DFT results

Formula	Symmetry	System	Functional	Classical energy barrier to non-radiative capture at the defect [eV]	E_peak of the acceptor emission [eV]	E_form (mid-gap Fermi level, growth conditions favoring the defect) [eV]
trigonal RbKSeO3	P-3m1, trigonal	N substitutional on O (NO)	the study of a defect (r²SCAN, against HSE06's band edges)	1.64	2.22	3.71